With GGA-PBE, we obtain for Ru2GaAl in P4/mmm an average DOS within approximately ±0.2 eV of the Fermi level of 0.850 states/eV per atom and a mean Fermi speed of 4.502 10⁵ m/s.